Hg4O8SrZn3 [R-3m, rhombohedral] | DFT (PBEsol) | compression modulus 97 GPa
V6RhCu [Pm-3], neutral V-on-Cu antisite, 32-atom cell | HSE06 hybrid DFT | electronic DOS in a window of about ±0.4 eV centered on the Fermi energy 0.652 states/eV per atom
(110) AgCuLaY surface [P4mm, tetragonal], film 10.0 angstroms in thickness | HISS | calculated band gap E_g 0.00 eV
O6SnV2 [Cm, monoclinic] | MACE-MPA-0 (machine-learned potential) | compression modulus 128 GPa